Simulation summary

* alpha-calcium fluoride: GGA-PBEsol mean electronic dielectric constant ε∞ 2.313, directionally averaged long-wavelength refractive index 1.521, birefringence Δn (ne − no) 0.000; vs experiment: electronic permittivity 2.045 (fluorite), refractive index 1.434 (fluorspar, at 589 nm); CaF2 (Fm-3m): size of the birefringence 0.0025 (evaporated film, from columnar microstructure, optic axis normal to film)
* Ti2SiO6 (space group C2): GGA-PBEsol mean electronic dielectric constant ε∞ 3.211, directionally averaged long-wavelength refractive index 1.792